Computed values

DFT (r2SCAN) gives Ge3 Os4 Re4 Si10 [C2/c, #15] an atomic volume of 14.2 Å³/atom.